Simulation summary

With r²SCAN+U, we obtain for MgMn2GaO6 (P1) (at 300 K) a frequency below which heat is carried in 100 nm grains (50%) of 112 cm-1 and a frequency below which heat is carried in 100 nm grains (90%) of 269 cm-1.

Calculations on GeSi2Se6 (C2/c) (at 600 K) with r²SCAN+rVV10 yield a frequency below which heat is carried (50%) of 30 cm-1 and a frequency below which heat is carried (90%) of 112 cm-1.

With HSE06, we obtain for n-type carriers in Zn4V2O9 (P2_1) a Seebeck coefficient at 600 K (doping 1e+18 per cm³) of -698 μV/K, a Seebeck coefficient at 600 K (doping 1e+19 per cm³) of -500 μV/K, a Seebeck coefficient at 600 K (doping 1e+20 per cm³) of -301 μV/K and a Seebeck coefficient at 600 K (doping 1e+21 per cm³) of -96 μV/K.

With r²SCAN+U, we obtain for Tl2Ni(SO4)2·6H2O (P21/c) a rms displacement along one axis at 298 K (Tl) of 0.179 Å, a rms displacement along one axis at 298 K (Ni) of 0.125 Å, a rms displacement along one axis at 298 K (H) of 0.190 Å, a rms displacement along one axis at 298 K (S) of 0.134 Å and a rms displacement along one axis at 298 K (O) of 0.165 Å.

With r²SCAN+rVV10, we obtain for Cu2CdSnTe3S (Cm) a volume of 27.3 Å³ per atom.

Calculations on n-type carriers in WCoB (Pnma) with r²SCAN + SOC (remark: The undoped crystal's own electrons and holes change the coefficient by 10 μV/K or more up to 10²¹ per cm³ at 300 K, up to 10²¹ at 600 K and up to 10²¹ at 900 K, and the second set's often at heavier doping and lower temperature too. Those values hang on the overlap, and on giving electrons and holes the same relaxation time. r2SCAN can close a real gap. HSE06 gives these bands no gap) yield a Seebeck coefficient at 600 K (doping 1e+18 per cm³) of -10 μV/K, a Seebeck coefficient at 600 K (doping 1e+19 per cm³) of -10 μV/K, a Seebeck coefficient at 600 K (doping 1e+20 per cm³) of -11 μV/K and a Seebeck coefficient at 600 K (doping 1e+21 per cm³) of -19 μV/K.

Calculations on p-type transport in 9R perovskite barium metasilicate with r²SCAN + SOC yield a highest power factor over relaxation time (300 K) of 5.1 ×10¹⁰ W/(m K² s), a highest power factor over relaxation time (600 K) of 11 ×10¹⁰ W/(m K² s) and a highest power factor over relaxation time (900 K) of 16 ×10¹⁰ W/(m K² s).

With r²SCAN+rVV10, we obtain for AgInSnTe4 (I-4) (at 300 K) a lattice thermal conductivity (a) of 2.1 W/(m K), a lattice thermal conductivity (b) of 2.1 W/(m K) and a lattice thermal conductivity (c) of 1.9 W/(m K).

Calculations on lead titanate (R-3c) with r²SCAN (remark: has imaginary modes) yield an electronic permittivity of 7.59, a refractive index of 2.76, a birefringence of 0.007, a reflectance below the gap of 0.219, an electronic polarisability of 9.99 Å³ per formula unit and a highest polar longitudinal frequency of 668 cm-1. In experiments on PbTiO3 (P4mm), the electronic permittivity is 6.25. In experiments on PbTiO3 (tetragonal, P4mm), the refractive index is 2.75 (at 589 nm).

Calculations on Ba2Cd2As3 (C2/m) with HSE06 + SOC yield a undoped carriers of each sign (600 K) of 8.5e+16 per cm³ and a undoped carriers of each sign (900 K) of 1.3e+18 per cm³.

Calculations on KSmHP3O10 (P-1) with HSE06 yield an electronic permittivity of 2.49, a refractive index of 1.58, a birefringence of 0.038, a reflectance below the gap of 0.050 and an electronic polarisability of 16.7 Å³ per formula unit.

With r²SCAN + SOC, we obtain for n-type carriers in Rb2KScF6 (I4/m) a Seebeck coefficient at 300 K (doping 1e+18 per cm³) of -413 μV/K, a Seebeck coefficient at 300 K (doping 1e+19 per cm³) of -222 μV/K, a Seebeck coefficient at 300 K (doping 1e+20 per cm³) of -68 μV/K and a Seebeck coefficient at 300 K (doping 1e+21 per cm³) of -1 μV/K.

Calculations on NaDyPd6O8 (Pm-3) with r²SCAN (remark: may be too low, without LO-TO splitting) yield a highest phonon frequency of 597 cm-1.

With r²SCAN + SOC, we obtain for holes in LiTa3O8 (P21/c) a Seebeck coefficient at 600 K (doping 1e+18 per cm³) of 763 μV/K, a Seebeck coefficient at 600 K (doping 1e+19 per cm³) of 565 μV/K, a Seebeck coefficient at 600 K (doping 1e+20 per cm³) of 367 μV/K and a Seebeck coefficient at 600 K (doping 1e+21 per cm³) of 178 μV/K.

With HSE06 + SOC, we obtain for BaMgGe (P4/nmm) a undoped conductivity over relaxation time (a, 300 K) of 31 ×10¹⁸ per Ω m s, a undoped conductivity over relaxation time (a, 600 K) of 33 ×10¹⁸ per Ω m s, a undoped conductivity over relaxation time (a, 900 K) of 36 ×10¹⁸ per Ω m s, a undoped conductivity over relaxation time (c, 300 K) of 10 ×10¹⁸ per Ω m s, a undoped conductivity over relaxation time (c, 600 K) of 10 ×10¹⁸ per Ω m s and a undoped conductivity over relaxation time (c, 900 K) of 10 ×10¹⁸ per Ω m s.

With HSE06, we obtain for electrons in TaVO5 (P21/c) a Seebeck coefficient at 600 K (doping 1e+18 per cm³) of -565 μV/K, a Seebeck coefficient at 600 K (doping 1e+19 per cm³) of -368 μV/K, a Seebeck coefficient at 600 K (doping 1e+20 per cm³) of -188 μV/K and a Seebeck coefficient at 600 K (doping 1e+21 per cm³) of -37 μV/K.

With r²SCAN+U, we obtain for SrFe3(PO4)3 (Imma) a vibrational free energy (50 K) of 86 meV/atom, a vibrational free energy (100 K) of 85 meV/atom, a vibrational free energy (200 K) of 77 meV/atom, a vibrational free energy (298 K) of 63 meV/atom, a vibrational free energy (600 K) of -13 meV/atom and a vibrational free energy (1000 K) of -165 meV/atom.

Calculations on TiTaC2 (P4/mmm) with r²SCAN yield a rms displacement along one axis at 0 K (Ti) of 0.037 Å, a rms displacement along one axis at 0 K (Ta) of 0.026 Å and a rms displacement along one axis at 0 K (C) of 0.049 Å.

With r²SCAN + SOC, we obtain for Ba5P2O2 (Ima2) a undoped conductivity over relaxation time (a, 900 K) of 0.0011 ×10¹⁸ per Ω m s, a undoped conductivity over relaxation time (b, 900 K) of 0.00062 ×10¹⁸ per Ω m s and a undoped conductivity over relaxation time (c, 900 K) of 0.00087 ×10¹⁸ per Ω m s.

With r²SCAN+U, we obtain for Ca3MnO4 (C2/m) (at 300 K) a median free path (heat carriers) of 11 nm, a median speed (heat carriers) of 3.9 km/s and a median lifetime (heat carriers) of 3.0 ps.

Calculations on CaMgSnO4 (Imma) (at 300 K) with r²SCAN yield a lattice thermal conductivity within one 100 nm grain (a) of 4.3 W/(m K), a lattice thermal conductivity within one 100 nm grain (b) of 7.3 W/(m K) and a lattice thermal conductivity within one 100 nm grain (c) of 4.5 W/(m K).

Calculations on Li3GaSiO5 (Pna2_1) with r²SCAN yield a strongest Raman line of 531 cm-1, a strongest Raman line percent of area of 18, a strongest Raman line efficiency of 21 ×10⁻⁹ per cm per sr, a total Raman efficiency of 120 ×10⁻⁹ per cm per sr and a mean electronic permittivity of 2.77.

Calculations on Li2(OH)I (Pnma) with r²SCAN yield a calculated least direct gap with spin-orbit coupling of 4.74 eV.

Calculations on BaAl2S4 (P4/nbm) with r²SCAN+rVV10 yield a highest phonon frequency of 525 cm-1, a highest longitudinal phonon frequency at gamma of 525 cm-1, a mean phonon frequency of 249 cm-1, a Debye temperature of the mean phonon frequency of 477 K, a widest phonon gap of 31 cm-1 and a zero point energy of 46.3 meV/atom.